First-principles data

CsRbIn₂Sb₂Te₂ (P1̄, No. 2) by r²SCAN+rVV10 -> volume 40 Å³ per atom
CsTi₁₈Ru₂Bi₈O (P3̄m1, No. 164) by r²SCAN+rVV10 (remark: the magnetic order is undecided) -> net magnetic moment 0.0 μB per atom
Ti₈B₄C₅ (Pmmm, No. 47), spin-paired calculation by r²SCAN -> volume 10 Å³ per atom
MnCr₃O₆ (P2₁, No. 4), (001)-oriented surface by r²SCAN -> ionization potential 4.9 eV